First-principles data

HSE06 run on tetragonal Rb4IO5 (#79) finished: theoretical band gap = 1.74 eV
r2SCAN run on hexagonal Zr4Ga3 (#191) finished: theoretical band gap = 0.00 eV
HSE06 run on rhombohedral Ag6VF12 (#148) (remark: HSE06 closes the semilocal gap, though in our runs on magnetic salts it nearly always widened so narrow a gap, so its electrons may have settled in another state) finished: theoretical band gap = 0.00 eV
HSE06 run on tetragonal Ca2IrH5 (#107) finished: theoretical band gap = 1.60 eV
r2SCAN run on orthorhombic Y5AsSe4 (#71) finished: theoretical band gap = 0.00 eV
HSE06 run on triclinic C11H5AuCl2F5N (#2) finished: theoretical band gap = 3.47 eV
HSE06 run on orthorhombic NaYbMnO3 (#63) finished: theoretical band gap = 2.60 eV
HSE06 run on NaPtAuO4 (Imma) finished: theoretical band gap = 0.77 eV
HSE06 run on triplite-type Co2(PO4)F (#15) finished: theoretical band gap = 4.89 eV
HSE06 run on tetragonal CdGa2SnAs4 (#121) finished: theoretical band gap = 0.63 eV
HSE06 run on tetragonal RbNa2VO4 (#121) finished: theoretical band gap = 5.49 eV
r2SCAN+rVV10 run on C4H8BrNO2 (P212121) finished: theoretical band gap = 4.88 eV
HSE06 run on La4Ni3RuSi4 (P-4m2) finished: theoretical band gap = 0.00 eV
r2SCAN+U run on monoclinic Ba4SrU3O12 (#5) finished: theoretical band gap = 0.83 eV
r2SCAN run on FrBa2Zn2F9 (R3m) finished: theoretical band gap = 5.68 eV
HSE06 run on triclinic Ni3Pt7 (#2) finished: theoretical band gap = 0.00 eV